Calculated properties

| crystal | symmetry | case | method | result | measured |
|---|---|---|---|---|---|
| L10 AlTi | - | biaxially strained by +3% in the (001) plane | PET-MAD-S 1.6 (machine-learned potential) | lowest zone-center optical phonon frequency (negative if imaginary) 283.8 1/cm | - |
| MgO | Fm-3m | +0.8% uniaxial strain along [001] | DFT-PBEsol | electron effective mass 0.34 mₑ | - |
| ZrSiC2 | R3m | +1.5% uniaxial strain along [0001] | DFT-PBEsol | electron effective mass 0.49 mₑ | - |
| CaF2 | Fm-3m | +1.5% [001] uniaxial strain, lateral dimensions fixed | HSE06@PBE | calculated smallest direct gap 9.657 eV | unstrained CaF2 (fluorite, Fm-3m): smallest direct gap 11.7 eV (single crystal, Γ15-Γ1 interband transition, above exciton peak, reflection spectra) |